Calculated properties

Formula; Symmetry; System; observed; Method; Remark; Result
Y5Ge3; P63/mcm; (0001) surface; -; r2SCAN; -; adsorption energy of whole H2 in r2SCAN -0.14 eV
SiTe4O4F20; I-4; -; -; r2SCAN+rVV10; -; "density 3.59 g/cm³; energy above competing phases 29 meV/atom; cohesive energy 3.69 eV/atom"
H4OCdCl3F; C2/m; -; -; r2SCAN+rVV10; -; volume 15.3 Å³/atom
Ru2SrO6; P-31m; -; -; r2SCAN; -; "density 5.17 g/cm³; energy above competing phases -46 meV/atom; cohesive energy 5.16 eV/atom"
FrAc2SbTe2; P-3m1; -; -; HSE06; -; theoretical band gap 1.37 eV
VSrTlO5; C2/c; -; -; r2SCAN; -; "shear modulus 27 GPa; Young's modulus 74 GPa"
LiAlMo2N4; Pnnm; -; -; r2SCAN; -; volume 9.0 Å³/atom
FeB3; Pmm2; -; -; r2SCAN; -; energy of formation -0.07 eV/atom
BaBi2O6; P-31m; -; optical gap 2.6 eV (diffuse reflectance), optical gap 1.93 eV (diffuse reflectance); HSE06; -; "theoretical least direct gap 2.86 eV; theoretical band gap with spin-orbit coupling 2.85 eV"
NaHf4Nb6Sn4C8; P2/m; (001) surface; -; r2SCAN; -; work function 1.56 eV
defect chalcopyrite CdIn2Te4; I-4; -; -; r2SCAN+rVV10; -; "mean surface energy of the equilibrium shape 0.49 J/m²; flatness of the equilibrium shape 1; elongation of the equilibrium shape 1.07; sphericity of the equilibrium shape 0.95; formation energy of a 5 nm particle -0.338 eV per atom"
BeTa3B5; P-62m; (30-32) surface; -; r2SCAN; -; work function 4.38 eV
Ag5LaBa2Se6; C2/m; -; -; r2SCAN+rVV10; -; volume 25.9 Å³/atom
WTe4O5F20; P-1; -; -; r2SCAN+rVV10; -; net moment 0.00 μB/atom
AlNaB4; P6/mmm; -; -; r2SCAN; -; energy of formation -0.03 eV/atom
SnZn17Rb12S24; C2; -; -; HSE06; -; theoretical band gap with spin-orbit coupling 2.70 eV
W6LaN9; P-62m; -; -; r2SCAN; -; "density 11.70 g/cm³; cohesive energy 6.72 eV/atom; states at Fermi level 0.136 per eV per atom"
AuCO3; Cmcm; (111) surface; -; r2SCAN; -; surface energy 0.07 J/m2
TlSe-type In0.5Ga0.5Te; I4/mcm; (110) surface; -; r2SCAN+rVV10; -; ionization energy 4.30 eV
ordered Hf0.25Ti0.75N; Cmmm; (201) surface; -; PET-MAD, on structures that it relaxed and DFT didn't; on (201), next to Hf and N; "barrier to splitting gaseous H2 by a learned potential, which relaxed the structures 0.86 eV; transition-state energy for splitting H2 by a learned potential, which relaxed the structures 0.86 eV; energy of H2's fragments side by side by a learned potential, which relaxed the structures 0.67 eV"
AlGa2S4; P-3m1; -; -; G₀W₀@r2SCAN; -; theoretical band gap by G0W0 3.05 eV
Zn2NiB2F14; R-3; -; -; r2SCAN+rVV10; -; "density 3.74 g/cm³; energy above competing phases 1 meV/atom; cohesive energy 4.34 eV/atom"
SnRh2As; P21/m; -; -; r2SCAN+rVV10; -; energy of formation -0.56 eV/atom
TiZr2O6; P321; -; -; r2SCAN; -; "mean surface energy of the equilibrium shape 1.25 J/m²; share of the equilibrium shape on its main form of face 70 %; flatness of the equilibrium shape 1.05; elongation of the equilibrium shape 1; sphericity of the equilibrium shape 0.94; formation energy of a 5 nm particle -3.451 eV per atom"